Computed values

Calculations on Ga₂PbO₄ (Ama2, No. 40) with DFT (r2SCAN) yield a gravimetric heat capacity at constant volume (298 K) of 0.331 J g⁻¹ K⁻¹.
With DFT (r2SCAN), we obtain for ZnCaGe₂N₄ (I-4, No. 82) a gravimetric heat capacity at constant volume (298 K) of 0.473 J g⁻¹ K⁻¹.